rev-vdW-DF2 gives the fragmentation of surface-bound Ir(cyclo[C(CH₂)CHCHCHCH])(cod) into Ir(cod) and cyclo[C(CH₂)CHCHCHCH] adsorbates on iridium (111) (cod: 1,5-cyclooctadiene) a Ir-C distance in the transition state (breaking bond) of 2.54 Å, a magnitude of the transition state's imaginary frequency (rigid slab) of 237 cm-1, a net Bader charge on the adsorbate in the transition state of 0.06 e and a zero-point correction to the forward barrier of -0.07 eV.